At the LDA level, the rock-salt indium mononitride (001) surface in Fm-3m, cubic (t<sub>film</sub> = 7.0 Å) (remark: doubtful: it includes the strain energy of another functional's geometry) shows a surface energy of 1.07 J/m². According to PBE, the Hf<sub>3</sub>CN<sub>2</sub> (10-10) surface in P-3m1, trigonal (t<sub>film</sub> = 11.0 Å) (remark: doubtful: it includes the strain energy of another functional's geometry) has a surface energy of 2.81 J/m². According to RPBE, the ordered Zr<sub>0.5</sub>Ti<sub>0.5</sub>N (10-10) surface in R-3m, rhombohedral (t<sub>film</sub> = 4.5 Å) (remark: doubtful: it includes the strain energy of another functional's geometry) has a surface energy of 2.53 J/m². According to vdW-DF-cx, the Ag<sub>2</sub>Cd (100) surface in Immm, orthorhombic (t<sub>film</sub> = 9.1 Å) (remark: doubtful: it includes the strain energy of another functional's geometry) has a surface energy of 1.19 J/m². According to LDA, the TaMnIrAl (110) surface in F-43m, cubic (t<sub>film</sub> = 8.5 Å) (remark: doubtful) has a surface energy of 2.92 J/m². According to MACE-MPA-0 (machine-learned potential), the (11-20) surface of CsRbH2 in R-3m (6.4 Å film) has a surface energy of 0.29 J/m². According to MACE-MPA-0 (machine-learned potential), the (110) facet of SiO<sub>2</sub> (silicon(IV) oxide) in C222<sub>1</sub>, orthorhombic (t<sub>film</sub> = 13.0 Å) has a surface energy of 1.69 J/m². When SiO2 (phase not stated) is measured, the mean surface energy is 0.287 J/m². At the PBEsol level, the (110) facet of LaSb<sub>2</sub> (lanthanum diantimonide) in Cmce, orthorhombic (t<sub>film</sub> = 4.4 Å) shows a surface energy of 0.56 J/m². According to SevenNet-l3i5 (machine-learned potential), the (010) surface of Ba2Si3Ge in Imm2 (7.1 Å film) has a surface energy of 0.49 J/m². At the PBE level, the Cd<sub>3</sub>HgS<sub>2</sub>Se<sub>2</sub> (010) surface in Cm, monoclinic (t<sub>film</sub> = 6.5 Å) shows a surface energy of 0.25 J/m². At the r2SCAN+D3(BJ) level, the (10-10) surface of LiZrTa in P63/mmc (16.5 Å film) shows a surface energy of 1.59 J/m². At the RPBE level, the Cu<sub>2</sub>ZrP<sub>2</sub> (0001) surface in P-3m1, trigonal (t<sub>film</sub> = 12.2 Å) (remark: doubtful: it includes the strain energy of another functional's geometry) shows a surface energy of 0.50 J/m². At the PBE level, the W<sub>6</sub>Mo (11-20) surface in R-3, rhombohedral (t<sub>film</sub> = 11.9 Å) shows a surface energy of 3.55 J/m². According to PBEsol, the BeCdHgSe<sub>3</sub> (11-20) surface in P3m1, trigonal (t<sub>film</sub> = 4.1 Å) has a surface energy of 0.17 J/m². At the PBEsol level, the Sr<sub>4</sub>BiSb (100) surface in I4mm, tetragonal (t<sub>film</sub> = 10.0 Å) shows a surface energy of 0.49 J/m². At the PBE level, the (110) surface of Ru2IrAg in Pmmm (6.7 Å film) shows a surface energy of 1.80 J/m².